Heusler Ni2ScSn (Fm-3m) by DFT-r2SCAN => total magnetic moment per atom 0.0 μ_B/atom
Ag2CdO4Si(101) surface (I-4) by DFT-r2SCAN => surface energy γ 0.6 J/m2
BiS2Ta (P6_3/mmc) by r²SCAN+rVV10 => heat of formation -0.9 eV atom⁻¹
Re3TaTi2 (P4/mmm) by DFT-r2SCAN => density 15.02 g/cm³, energy relative to competing phases 23 meV per atom, cohesive energy Ec 7.13 eV atom⁻¹, D(EF) 0.48 per eV per atom